First-principles data

crystal  space group  system  method  remark  result
α-cristobalite SiO2(101) with 4.9 single silanols per nm²  -  reaction O-Zr(MeCp)2(OMe)* + O3 → O-Zr(MeCp)(OMe)(MeCpO3)* (oxidant's insertion; following O-H* + Zr(MeCp)2Me(OMe) → O-Zr(MeCp)2(OMe)* + CH4; the grafted Zr is bonded to one O of the surface), 1.63 nm² cell  r²SCAN+rVV10  -  C–O bond distance in the final state (FS) for the shorter of the two new bonds 1.45 Å; d(C–O) in the product (longer of the two new bonds) 1.46 Å
ζ-Nb2O5  -  Zn incorporated on the Nb sublattice  DFT-r2SCAN  -  no. of unpaired electrons for defect charge +3 0.0; no. of unpaired electrons for defect charge +2 1; no. of unpaired electrons for defect charge +1 0.0; no. of unpaired electrons for defect charge -3 0.0; on-site magnetic moment of Zn in the +2 charge state, integrated over the PAW sphere 0.02 Bohr magnetons
amorphous Ga2O3  -  O atom (bonded to 3 Ga; 3.17 Å from the defect) at an O vacancy (charge 0; the missing O was bonded to 3 Ga; nearest metals Ga at 1.6 Å, Ga at 1.8 Å, Ga at 2.1 Å, Ga at 3.1 Å and Ga at 3.3 Å)  DFT-r2SCAN  not checked against measurements; a learned potential made the glass; with the core hole its sign may differ  initial-state O 1s core-level binding energy shift relative to the O average in the defect-free film 0.18 eV; change in the atom's initial-state O 1s binding energy on introducing the defect 0.04 eV
single H substituting for one O in amorphous Ga–Sn oxide of composition Ga:Sn = 1:1  -  charge +1, with H bonded to Ga at 1.66 Å, Sn at 2.24 Å, and 2.42 Å from the nearest O  DFT-r2SCAN  a learned potential made the glass; this method's wavenumbers just missed their lab check  highest-frequency H vibrational mode (harmonic) 1559 cm-1; Bader charge on H -0.46 e
amorphous In-Ga oxide (In:Ga = 1:1)  -  O atom (bonded to 1 In and 2 Ga; 3.19 Å from the defect) at an O vacancy (charge 0; the missing O was bonded to 3 In and 1 Ga; nearest metals In at 1.7 Å, In at 2.0 Å, In at 2.4 Å, Ga at 2.4 Å and Ga at 3.4 Å)  DFT-r2SCAN  not checked against measurements; a learned potential made the glass; with the core hole its sign may differ  initial-state O 1s core-level binding energy shift relative to the O average in the defect-free film 0.36 eV; change in the atom's initial-state O 1s binding energy on introducing the defect 0.13 eV
gas-phase dissociative ionization e⁻ + SbCl3(PMe3) → SbCl2(PMe3)⁺ + Cl + 2 e⁻  -  -  PBE0-D3(BJ)//ωB97X-D3(BJ)  not checked against measurements  thermochemical threshold at 0 K 9.18 eV
clean α-Al2O3(0001) surface  -  ordered monolayer of the carboxylic acid C8H8O2 (R-COOH → RCOO* + H*, R = benzyl, H* on a surface anion), 2.56 molecules per nm², 1 per cell  optB88-vdW on rev-vdW-DF2 geometries  this kind of calculation missed its lab check; such changes were mostly too negative  ΔWF upon coating (vacuum-level offset, band bending not included) -1.44 eV
Si-N cleavage reaction in the SiN_x wet etch by aqueous H3PO4 (model cluster Si(OH)3-NHSi(NH2)3)  -  3 further explicit waters, etchant at 1 mol/L, associative path  PBE0-D3(BJ)/SMD//B3LYP-D4  this method missed its lab check  Gibbs free energy of the reactant complex relative to the separated reactants at 25 °C -30.3 kJ/mol; Gibbs free energy change at 25 °C from the separated reactants to transition state 1 (Si-O bond-forming step) 30.5 kJ/mol; Gibbs free energy of the intermediate (adduct) relative to the separated reactants at 25 °C -9.1 kJ/mol; G(product complex) − G(separated reactants) at 25 °C -61.8 kJ/mol
HfZrO4  Pc  Sr on Hf's site next to interstitial H, polar orthorhombic phase, Hf and Zr in alternate (001) planes, charge 0, spin 1/2, about C1 symmetry, nucleus: H with 1 O at 0.97 Å, 1 Zr at 2.42 Å, 1 Hf at 2.43 Å and 1 Sr at 2.81 Å, part of the defect, 3.95 Å from the atom with the most spin  r²SCAN on HSE06 geometries  this charge is never the stable one  A_iso(¹H) -0.08 MHz; ¹H anisotropic hyperfine constant b (A∥ = a + 2b) 0.89 MHz; atomic spin population (Voronoi partitioning) 0.000 electrons
(0001)-oriented β-Si3N4 with 6.0 NH2 and 6.0 NH surface species per nm²  -  band of the free N-H stretch of hydrogen-bonded NH2 bonded to Hf and Si (the lower in wavenumber of 2 such; one mode per cell) at the reacting site after the step N-HfCl(NH2)2* + NH3 → N-Hf(NH2)3* + HCl (earlier: HfCl4 binds at N-H and loses Cl as HCl, then NH3 replaces the grafted group's Cl with NH2, releasing HCl (twice)), 1.5 nm² cell  r²SCAN+rVV10  such values missed their lab check in r2SCAN+rVV10; the product may have lower forms  ω_harm 3474 cm-1; harmonic frequency ω of the deuterated analog (D for H) 2542 cm-1
monoclinic HfO2  P21/c  Lu on Hf's site next to interstitial Cu, charge -1, spin 1/2, about C1 symmetry  PBEsol on HSE06 geometries  this charge is never the stable one  N↑ − N↓ summed over all Cu atoms 0.26 electrons; N↑ − N↓ summed over all Hf atoms 0.36 electrons; N↑ − N↓ summed over all Lu atoms 0.00 electrons; N↑ − N↓ summed over all O atoms 0.38 electrons
reactant adduct in the vapor-phase ligand-exchange step TiH3I + BH3 → TiH4 + BH2I  -  singlet  PBE0-D3(BJ)//ωB97X-D3(BJ)  not checked against measurements  ΔH(298 K) relative to separated reactants -264.7 kJ/mol
CHC adsorbed on Ru/Si-terminated CsCl-type RuSi(110) precovered with 9.3 SiCl per nm²  -  0.97 nm² cell  rev-vdW-DF2  the surface itself rearranges; the layer rearranges into a lower form than its reference  net Bader charge of the adsorbate -1.80 e; adsorption-induced work function change -0.13 eV; highest-frequency harmonic mode of the adsorbate 3045 cm-1
HfSiO4  I41/amd  Mn on Hf's site, charge -1, spin 2, about C2v symmetry, nucleus: O with 1 Si at 1.64 Å, 1 Mn at 1.97 Å and 1 Hf at 2.28 Å, 1.97 Å from the atom with the most spin, mean of 2 alike  DFT-HSE06  the sign means little, as η is near 1  CQ(¹⁷O) -4.58 MHz; asymmetry parameter of the electric-field-gradient (EFG) tensor 0.92
amorphous GaZnO_x (Ga/Zn = 5/1)  -  O atom (bonded to 3 Ga; 2.67 Å from the defect) (the higher in coupling of 2 such) at an O vacancy holding two H (charge +2; as one H on metal and a hydroxyl; the missing O was bonded to 3 Ga; nearest metals Ga at 1.8 Å, Ga at 1.8 Å, Ga at 2.5 Å, Ga at 3.3 Å and Ga at 3.4 Å)  HSE06 on r²SCAN geometries  such values missed their lab check; a learned potential made the glass  ¹⁷O quadrupolar coupling constant C_Q 5.86 MHz
the reaction CH3NCCH* → CH2NCCH* + H* on Al/Cu-terminated θ-CuAl2(101)  -  -  harmonic transition-state theory on r²SCAN+rVV10//rev-vdW-DF2  the same calculation in rev-vdW-DF2 missed its lab check on barriers  200 °C forward rate constant, log10(k/s⁻¹) 0.7; 300 °C forward rate constant, log10(k/s⁻¹) 2.8; 400 °C forward rate constant, log10(k/s⁻¹) 4.4; log10 of the site-normalized backward rate constant in s⁻¹ at unit coverages, 300 °C 6.2
gaseous PCl2  -  name: phosphorus dichloride  binary-encounter-Bethe (BEB) theory on G0W0 levels//ωB97X-D3(BJ)  not checked against measurements  total electron-impact ionization cross section Q_ion(70 eV) 10.4 Å²; total electron-impact ionization cross section Q_ion(100 eV) 9.78 Å²; total electron-impact ionization cross section Q_ion(200 eV) 7.39 Å²; total electron-impact ionization cross section Q_ion(500 eV) 4.17 Å²; total electron-impact ionization cross section Q_ion(1000 eV) 2.48 Å²
amorphous In-Ga-Zn oxide (In:Ga:Zn = 2:1:3)  -  In atom (with a share of the trapped electrons; neighbours O at 2.09, 2.14, 2.16 and 2.54 Å; nearest metal Zn at 2.52 Å; 1.72 Å from the defect) at an O vacancy (charge 0; the missing O was bonded to 3 In and 1 Zn; nearest metals In at 1.7 Å, Zn at 1.9 Å, In at 2.5 Å, In at 2.6 Å and In at 3.2 Å)  DFT-r2SCAN  such values missed their lab check, which had only other elements; a learned potential made the glass; includes a lasting rearrangement of the glass  ¹¹⁵In C_Q 395 MHz; EFG tensor asymmetry 0.48
3C-GaP  -  P-site vacancy next to Te incorporated on the P sublattice, charge +2, atom: P with 4 Ga at 2.31 to 2.39 Å, 3.8 Å from the defect  DFT-r2SCAN  -  ground-state q_Bader(P) -0.78 e; shift in the QTAIM atomic charge of P from its value in the defect-free crystal 0.02 e
amorphous InGaO_x (In/Ga = 1/5)  -  O atom (neighbours Ga at 1.78 Å (which has 5 O), Ga at 1.78 Å (4 O); 3.88 Å from the defect) at an O vacancy (charge 0; the missing O was bonded to 2 In and 2 Ga; nearest metals Ga at 1.0 Å, Ga at 2.2 Å, In at 2.2 Å, In at 2.8 Å and Ga at 3.2 Å), 1 eV broadening, energy scale calibrated to ZnO's measured peak  r²SCAN with a full core hole  such values missed their lab check; a learned potential made the glass  onset energy of the oxygen K-edge NEXAFS spectrum at the 0.25 Mb level 531.66 eV; intensity-weighted mean energy of the O K-edge absorption (528–548 eV) 538.48 eV; 1st peak energy in O K-XANES (of 3 peaks) 533.4 eV; O K-edge photoabsorption peak location (no. 2 of 3) 537.7 eV; photon energy at the 3rd of 3 O K-edge absorption maxima 544.7 eV
diamond cubic Si  -  Au on a lattice site next to Al on a lattice site, charge 0, spin 1, about C3v symmetry, nucleus: Si with 4 Si at 2.35 to 2.36 Å, 7.73 Å from the atom with the most spin, mean of 6 alike  PBEsol on HSE06 geometries  the ground state is unsure  atomic spin population (Voronoi partitioning) 0.014 electrons
reaction of MoCl4 with CH3SH to form Mo(CH3S)Cl3 and HCl in the gas phase  -  -  ωB97X-D3(BJ)  -  r(Mo–Cl) of the reacting bond in the first reactant 2.22 Å; MBO of the reacting Mo–Cl bond in reactant 1 1.12; Hirshfeld charge of Mo in the first reactant 0.61 e; length of the reacting H–S bond in the second reactant 1.34 Å; Mayer bond order of the second reactant's reacting hydrogen–sulfur bond 0.98
Ru(0001)-(1×1)-H with H in all fcc hollows  -  C atom (in a molecule with no bond to the surface; bonded to 2 H, C and S) of intact adsorbed HexSH, coverage 0.99 per nm²  r²SCAN on r²SCAN+rVV10 geometries  -  Bader atomic charge q(C) in the electronic ground state -0.05 e; C Bader charge (core-hole state, incl. hole charge) -1.06 e; screening electrons gained by the adsorbate with the core hole (Bader count, which overstates charge transfer) 0.29
vacancy on the Si site near the Al2O3-on-4H-SiC(0001) interface  -  4.0 Å into the 4H-SiC from interface 2, the C face, (000-1), of 4H-SiC against Al2O3, at a site bonded to 4 C  TASK  one site in one model; a metastable level in HSE06; the defect moves or rebonds away from this site; includes a wider rearrangement of the stack; involves a charge that breaks a bond of the interface's own; not converged with the cell's size; the same calculation in HSE06 missed its lab check  trap energy ET − EV for the +1/-3 transition, with EV of 4H-SiC 0.98 eV